DFT results

compound & symmetry & system & functional & near-Fermi-level density of states (DOS, window half-width ≈ 0.2 eV) [states/eV per atom] & strain energy E$_s$ [meV per atom] & average in-plane stress (tensile positive) [GPa] \\
\hline
C1 Mo2 N1 Ti2 & Imm2 & under biaxial strain of -0.8% in the (100) plane & DFT (PBEsol) & 0.748 & 2.622 & -4.247 \\